Simulation summary

Task: estimate the rev-vdW-DF2 result for MoF6 on CH3/Mo(321) at a precoverage of 5.4 CH3/nm² (1.11 nm² surface supercell) (remark: it may split as it lands).
Answer: minimum Mo-Mo bond length between adsorbate and surface 2.52 Å, shortest F–Mo bond length between adsorbate and surface 2.13 Å and d_max(Mo-F) within the adsorbate 2.36 Å